one nitrogen atom introduced into the amorphous Ta₅₀Si₂₀N₃₀ structure, in one cell, at the highest saddle of the easiest endless path, with nearby atoms Si 1.70, Si 1.78, Ta 2.11, Ta 2.19 Å away, without zero-point energy by r²SCAN (remark: not checked against measurements; the glass itself settled at a site, which makes this unsure; exchange with the host's own atoms wasn't searched, and may be easier; for H in metallic glasses such barriers are mostly above the measured ones; a learned potential made the glass) -> activation energy of diffusion 2.58 eV